Calculated properties

formula; space group; case; functional; remark; result
AuBa2Se; Cmcm; -; r2SCAN+D3(BJ)+SOC; doubtful: it includes the strain energy of another functional's geometry; E_f -1.53 eV/atom
Al3Fe4Ta; P4/mmm; (110) facet, 8.3 Å film; GGA-PBEsol; -; surface energy per unit area 2.42 J/m²